Calculated properties

formula & space group & system & functional & remark & result \\
\hline
Cd3S2Se & No. 15 & - & HSE06 & - & calculated smallest direct gap 0.738 eV \\
ordered Hf0.75Ti0.25C & No. 65 & - & MACE-MPA-0 (machine-learned potential) & - & energy of formation -1.0 eV per atom \\
LaAlTe2 & Pm & - & PBEsol & - & volume 28 Å³ per atom \\
TiWSi2C4 & No. 156 & - & HSE06 & - & density of states within about 0.2 eV of the Fermi level 0.276 states/eV per atom \\
ordered RuAl0.75In2.25 & No. 1 & -1.2% (001) biaxial strain & r2SCAN & - & longest distance from In to its first shell of neighbours 3.278 Å; strain normal to the (001) plane 0.910 % \\
TiZrCrMo3 & No. 160 & - & r2SCAN & doubtful: the average over energy may be far from the value at the Fermi level itself, and can even change the other way & density of states within about 0.2 eV of the Fermi level 0.554 states/eV per atom \\
Zr2Co2BiSb & No. 115 & 1/1 superlattice & r2SCAN & - & mean lattice thermal conductivity at 300 K 16.33 W/(m K); lattice thermal conductivity across the c axis at 300 K 16.52 W/(m K); lattice thermal conductivity along the c axis at 300 K 15.96 W/(m K); mean lattice thermal conductivity at 300 K with a single isotope of each element 16.78 W/(m K) \\
LaPd2Ga & No. 166 & - & PET-OMat-S (machine-learned potential) & - & shear modulus (Hill average) 27.58 GPa; Young's modulus (Hill average) 74.44 GPa; elastic constant C11 138.4 GPa; elastic constant C12 68.17 GPa; elastic constant C13 58.48 GPa; elastic constant C33 105.3 GPa \\